| Compound | Space group | System | Theory | Remark | Energy relative to the Cc order [meV/atom] |
|---|---|---|---|---|---|
| Zn2MgTe3 | Cm | - | LDA | doubtful: it includes the strain energy of another functional's geometry | 6.466 |
| Zn2HgTe3 | Cm | Cm configuration | sX-LDA | doubtful: it includes the strain energy of another functional's geometry | 5.559 |